Computed values

* the aqueous equilibrium [HfF4(H2O)2] + F⁻ ⇌ [HfF5(H2O)2]⁻: ωB97M-V/SMD//B3LYP-D4 with 12 explicit outer waters (remark: this method missed its lab check; the method's mean absolute error on like measurements is 1.8 log units) log10 of the binding constant at 25 °C 6.7, standard Gibbs energy of reaction at 25 °C -38.4 kJ/mol
* displacement of 2 H2O from [Ce(C2H4NO2)(H2O)7]²⁺(aq) by C2H4NO2⁻(aq) to form [Ce(C2H4NO2)2(H2O)5]⁺(aq), ligand, in any protonation state: glycinate: r2SCAN-D4/SMD//B3LYP-D4 with no outer waters (remark: the same calculation in ωB97M-V/SMD missed its lab check; the method's mean absolute error on like measurements is 8.8 log units; Ce's f orbital was held fixed, which can move it by several kJ/mol) log10 of the binding constant at 25 °C 7.6
* reaction of [Pb(H2O)6]²⁺ with NH3 in water to give [Pb(NH3)(H2O)5]²⁺ and H2O: LC-ωPBE-D3(BJ)/SMD//B3LYP-D4 with no outer waters (remark: the same calculation in ωB97M-V/SMD missed its lab check; the method's mean absolute error on like measurements is 8.8 log units) log10 of the binding constant at 25 °C 4.3
* complexation equilibrium [Co(C3H2O4)(H2O)4](aq) + C3H2O4²⁻(aq) ⇌ [Co(C3H2O4)2(H2O)2]²⁻(aq) + 2 H2O, ligand, in any protonation state: malonate: ωB97M-V/SMD//B3LYP-D4 with 12 explicit outer waters (remark: this method missed its lab check; the method's mean absolute error on like measurements is 1.8 log units) log10 of the binding constant at 25 °C 3.8, standard Gibbs energy of reaction at 25 °C -21.6 kJ/mol
* aqueous-phase ligand exchange [Fe(C2H3O2)(H2O)5]²⁺ + C2H3O2⁻ → [Fe(C2H3O2)2(H2O)4]⁺ + H2O, ligand, in any protonation state: acetate: PBE0-D3(BJ)/SMD//B3LYP-D4 with 12 explicit outer waters (remark: the same calculation in ωB97M-V/SMD missed its lab check; the method's mean absolute error on like measurements is 2.2 log units) log10 of the binding constant at 25 °C 4.1
* the aqueous equilibrium [In(C2H4NO2)(H2O)4]²⁺ + C2H4NO2⁻ ⇌ [In(C2H4NO2)2(H2O)2]⁺ + 2 H2O, ligand, in any protonation state: glycinate: PBE0-D3(BJ)/SMD//B3LYP-D4 with 12 explicit outer waters (remark: the same calculation in ωB97M-V/SMD missed its lab check; the method's mean absolute error on like measurements is 2.2 log units) log10 of the binding constant at 25 °C 8.7
* the aqueous equilibrium [Al(H2O)6]³⁺ + C4H2O4²⁻ ⇌ [Al(C4H2O4)(H2O)4]⁺ + 2 H2O, ligand, in any protonation state: maleate: ωB97M-V/SMD//B3LYP-D4 with 12 explicit outer waters plus a DLPNO-CCSD(T) correction found without them (remark: the same calculation in ωB97M-V/SMD missed its lab check; the method's mean absolute error on like measurements is 2.3 log units) log10 of the binding constant at 25 °C 8.3
* displacement of 2 H2O from [Sn(H2O)5]²⁺(aq) by CH2N5⁻(aq) to form [Sn(CH3N5)(OH)(H2O)2]⁺(aq), ligand, in any protonation state: 5-aminotetrazolate: DLPNO-CCSD(T)/CBS//B3LYP-D4 plus ωB97M-V/SMD solvation with no outer waters (remark: the same calculation in ωB97M-V/SMD missed its lab check; the method's mean absolute error on like measurements is 9.5 log units) log10 of the binding constant at 25 °C 11.4
* displacement of 2 H2O from [Cu(H2O)6]²⁺(aq) by C3H3N2⁻(aq) to form [Cu(C3H4N2)(OH)(H2O)3]⁺(aq), ligand, in any protonation state: pyrazole: PBE0-D3(BJ)/SMD//B3LYP-D4 with no outer waters (remark: the same calculation in ωB97M-V/SMD missed its lab check; the method's mean absolute error on like measurements is 8.8 log units) log10 of the binding constant at 25 °C 20.1
* [Co(H2O)6]³⁺(aq) + C3H3N2⁻(aq) ⇌ [Co(C3H4N2)(OH)(H2O)4]²⁺(aq) + H2O, ligand, in any protonation state: pyrazole: ωB97M-V/SMD//B3LYP-D4 with 12 explicit outer waters (remark: this method missed its lab check; the method's mean absolute error on like measurements is 1.8 log units) log10 of the binding constant at 25 °C 20.0, standard Gibbs energy of reaction at 25 °C -114.1 kJ/mol
* [Ru(H2O)6]³⁺(aq) + HS⁻(aq) ⇌ [Ru(HS)(H2O)5]²⁺(aq) + H2O, ligand, in any protonation state: sulfide: ωB97M-V/SMD//B3LYP-D4 with 12 explicit outer waters (remark: this method missed its lab check; the method's mean absolute error on like measurements is 1.8 log units) log10 of the binding constant at 25 °C 11.4, standard Gibbs energy of reaction at 25 °C -64.9 kJ/mol
* the aqueous equilibrium [InF2(H2O)4]⁺ + F⁻ ⇌ [InF3(H2O)3] + H2O: ωB97M-V/SMD//B3LYP-D4 with 12 explicit outer waters (remark: this method missed its lab check; the method's mean absolute error on like measurements is 1.8 log units) log10 of the binding constant at 25 °C 2.7, standard Gibbs energy of reaction at 25 °C -15.3 kJ/mol
* the aqueous equilibrium [Au(NH3)2(H2O)2]³⁺ + NH3 ⇌ [Au(NH3)3(H2O)]³⁺ + H2O: ωB97M-V/C-PCM//B3LYP-D4 with no outer waters (remark: the same calculation in ωB97M-V/SMD missed its lab check) log10 of the binding constant at 25 °C 19.8
* complex formation step C3H4N2 + [Cr(H2O)6]³⁺ ⇌ [Cr(C3H4N2)(H2O)5]³⁺ + H2O in aqueous medium, ligand, in any protonation state: pyrazole: ωB97M-V/C-PCM//B3LYP-D4 with no outer waters (remark: the same calculation in ωB97M-V/SMD missed its lab check) log10 of the binding constant at 25 °C 6.8
* displacement of H2O from neutral [NiCl2(H2O)4] by Cl⁻ in water to give the [NiCl3(H2O)3]⁻ anion: ωB97M-V/SMD//B3LYP-D4 with no outer waters (remark: this method missed its lab check; the method's mean absolute error on like measurements is 8.1 log units) log10 of the binding constant at 25 °C 3.2, standard Gibbs energy of reaction at 25 °C -18.0 kJ/mol
* inner-sphere complex formation in water ([CeCl(H2O)7]³⁺ + Cl⁻ ⇌ [CeCl2(H2O)6]²⁺ + H2O): ωB97M-V/C-PCM//B3LYP-D4 with no outer waters (remark: the same calculation in ωB97M-V/SMD missed its lab check) log10 of the binding constant at 25 °C 14.0
* [Al(H2O)6]³⁺(aq) + H2NSO3⁻(aq) ⇌ [Al(H2NSO3)(H2O)5]²⁺(aq) + H2O, ligand, in any protonation state: sulfamate: ωB97M-V/SMD//B3LYP-D4 with no outer waters (remark: this method missed its lab check; the method's mean absolute error on like measurements is 8.1 log units) log10 of the binding constant at 25 °C 3.8, standard Gibbs energy of reaction at 25 °C -21.8 kJ/mol
* reaction of [Pt(H2O)4]²⁺ with C3H4N2 in water to give [Pt(C3H4N2)(H2O)3]²⁺ and H2O, ligand, in any protonation state: pyrazole: ωB97M-V/SMD//B3LYP-D4 with 12 explicit outer waters (remark: this method missed its lab check; the method's mean absolute error on like measurements is 1.8 log units) log10 of the binding constant at 25 °C 11.5, standard Gibbs energy of reaction at 25 °C -65.7 kJ/mol
* displacement of 2 H2O from [Ni(H2O)6]²⁺(aq) by C5HF6O2⁻(aq) to form [Ni(C5HF6O2)(H2O)4]⁺(aq), ligand, in any protonation state: hexafluoroacetylacetonate: r2SCAN-D4/SMD//B3LYP-D4 with no outer waters (remark: the same calculation in ωB97M-V/SMD missed its lab check; the method's mean absolute error on like measurements is 8.8 log units) log10 of the binding constant at 25 °C 8.9
* aqueous-phase ligand exchange [In(NO3)(H2O)5]²⁺ + NO3⁻ → [In(NO3)2(H2O)4]⁺ + H2O, ligand, in any protonation state: nitrate: ωB97M-V/SMD//B3LYP-D4 with 12 explicit outer waters (remark: this method missed its lab check; the method's mean absolute error on like measurements is 1.8 log units) log10 of the binding constant at 25 °C 1.5, standard Gibbs energy of reaction at 25 °C -8.5 kJ/mol
* ligand substitution in water (C2H6O7P2²⁻ + [In(H2O)6]³⁺ ⇌ [In(C2H6O7P2)(H2O)4]⁺ + 2 H2O), ligand, in any protonation state: 1-hydroxyethane-1,1-diphosphonate: ωB97M-V/SMD//B3LYP-D4 with 12 explicit outer waters (remark: this method missed its lab check; the method's mean absolute error on like measurements is 1.8 log units) log10 of the binding constant at 25 °C 10.3, standard Gibbs energy of reaction at 25 °C -58.9 kJ/mol
* the aqueous equilibrium [Cu(H2O)6]²⁺ + S2O3²⁻ ⇌ [Cu(S2O3)(H2O)3] + 3 H2O, ligand, in any protonation state: thiosulfate: r2SCAN-D4/SMD//B3LYP-D4 with no outer waters (remark: the same calculation in ωB97M-V/SMD missed its lab check; the method's mean absolute error on like measurements is 8.8 log units) log10 of the binding constant at 25 °C 21.4
* complex formation step C2H7NO + [Cr(H2O)6]³⁺ ⇌ [Cr(C2H7NO)(H2O)5]³⁺ + H2O in aqueous medium, ligand, in any protonation state: ethanolamine: ωB97M-V/SMD//B3LYP-D4 with no outer waters (remark: this method missed its lab check; the method's mean absolute error on like measurements is 8.1 log units) log10 of the binding constant at 25 °C 10.6, standard Gibbs energy of reaction at 25 °C -60.7 kJ/mol
* reaction of [Co(H2O)6]²⁺ with C3H3NS in water to give [Co(C3H3NS)(H2O)5]²⁺ and H2O, ligand, in any protonation state: thiazole: LC-ωPBE-D3(BJ)/SMD//B3LYP-D4 with no outer waters (remark: the same calculation in ωB97M-V/SMD missed its lab check; the method's mean absolute error on like measurements is 8.8 log units) log10 of the binding constant at 25 °C 2.5
* [Au(H2O)4]³⁺(aq) + C2H4NO2⁻(aq) ⇌ [Au(C2H5NO2)(OH)(H2O)2]²⁺(aq) + H2O, ligand, in any protonation state: glycinate: PBE0-D3(BJ)/SMD//B3LYP-D4 with 12 explicit outer waters (remark: the same calculation in ωB97M-V/SMD missed its lab check; the method's mean absolute error on like measurements is 2.2 log units; a structure keeps a stray imaginary mode) log10 of the binding constant at 25 °C 18.8
* the aqueous equilibrium [La(H2O)9]³⁺ + F⁻ ⇌ [LaF(H2O)8]²⁺ + H2O: ωB97M-V/SMD//B3LYP-D4 with no outer waters (remark: this method missed its lab check; the method's mean absolute error on like measurements is 8.1 log units) log10 of the binding constant at 25 °C 14.3, standard Gibbs energy of reaction at 25 °C -81.6 kJ/mol
* formation of the neutral aqueous complex [InCl3(H2O)3] from [InCl2(H2O)4]⁺ and Cl⁻ with release of H2O: PBE0-D3(BJ)/SMD//B3LYP-D4 with no outer waters (remark: the same calculation in ωB97M-V/SMD missed its lab check; the method's mean absolute error on like measurements is 8.8 log units) log10 of the binding constant at 25 °C 9.9
* aqueous-phase ligand exchange [Fe(H2O)6]²⁺ + C3H3N2⁻ → [Fe(C3H4N2)(OH)(H2O)4]⁺ + H2O, ligand, in any protonation state: imidazole: LC-ωPBE-D3(BJ)/SMD//B3LYP-D4 with no outer waters (remark: the same calculation in ωB97M-V/SMD missed its lab check; the method's mean absolute error on like measurements is 8.8 log units) log10 of the binding constant at 25 °C 12.9
* complex formation step Ca(H2O)9²⁺ + F⁻ ⇄ CaF(H2O)7⁺ + 2 H2O in aqueous medium: PBE0-D3(BJ)/SMD//B3LYP-D4 with no outer waters (remark: the same calculation in ωB97M-V/SMD missed its lab check; the method's mean absolute error on like measurements is 8.8 log units) log10 of the binding constant at 25 °C 15.8
* the aqueous equilibrium [Cu(H2O)6]²⁺ + C3H3NS ⇌ [Cu(C3H3NS)(H2O)5]²⁺ + H2O, ligand, in any protonation state: thiazole: PBE0-D3(BJ)/SMD//B3LYP-D4 with 12 explicit outer waters (remark: the same calculation in ωB97M-V/SMD missed its lab check; the method's mean absolute error on like measurements is 2.2 log units) log10 of the binding constant at 25 °C 3.4
* aqueous equilibrium [GeCl4] + Cl⁻ + H2O ⇌ [GeCl5(H2O)]⁻: PBE0-D3(BJ)/SMD//B3LYP-D4 with no outer waters (remark: the same calculation in ωB97M-V/SMD missed its lab check; the method's mean absolute error on like measurements is 8.8 log units) log10 of the binding constant at 25 °C 0.4
* the aqueous equilibrium [Co(H2O)6]³⁺ + C4H4O6²⁻ ⇌ [Co(C4H4O6)(H2O)4]⁺ + 2 H2O, ligand, in any protonation state: L-tartrate: ωB97M-V/SMD//B3LYP-D4 with 12 explicit outer waters (remark: this method missed its lab check; the method's mean absolute error on like measurements is 1.8 log units) log10 of the binding constant at 25 °C 11.4, standard Gibbs energy of reaction at 25 °C -65.2 kJ/mol